PaB₄ in P4/mbm by r2SCAN → ρ 9.02 g/cm^3, formation energy ΔE_cp relative to the most competing phases -150 meV/atom, cohesive energy 6.87 eV atom⁻¹, density of states at the Fermi level 0.47 per eV per atom
Sr₂PtAu in Fm3̄m, (111) surface plane by r²SCAN+rVV10 → specific surface energy 0.82 J m-2